Computed values

Crystal & Case & Functional & Remark & log10(θ) at adsorption-desorption equilibrium for the intact molecule, 250 °C, reactions ignored \\
\hline
methylated amorphous SiO$_{2}$ with 2.8 Si-CH$_{3}$/nm² and 1.4 OH/nm² (model of SiOCH) & dicarbonyl(cyclopentadienyl)(ethyl)ruthenium adsorbed on a full inhibitor layer of bis(dimethylamino)dimethylsilane (bound by SiMe2(NMe2)2 + H* → SiC4H12N* + C2H7N; 0.7 per nm²), 1.45 nm² cell, gas at 10 Pa & transition-state theory on HSE06-D3(BJ)//r2SCAN+rVV10 & not checked against measurements; one patch of a glass that a learned potential made; the slab may have a lower form; with estimated vibrations & -7.9 \\